rev-vdW-DF2 predicts that Zr₂Se₃Te [P3m1] has an average DOS within approximately ±0.2 eV of the Fermi level of 0.213 states/eV per atom, an isotropic shear modulus μ (Hill approximation) of 21.49 GPa, a VRH Young's modulus of 52.66 GPa, a C11 of 96.35 GPa, a C12 of 20.83 GPa and a C13 of 10.58 GPa.
DFT-r2SCAN predicts that NbNiCuIn [F-43m] (on the lattice of HfNiCuIn) has a computed energy band gap of 0.0 eV.
DFT-r2SCAN predicts that RhNi₄Al₅ [P4/mmm] has an E_form of -0.8 eV/atom.
BEEF-vdW gives Ag₂GeSeTe₂ [Cmc2₁] (remark: doubtful: it includes the strain energy of another functional's geometry) an E_form of -0.1 eV/atom.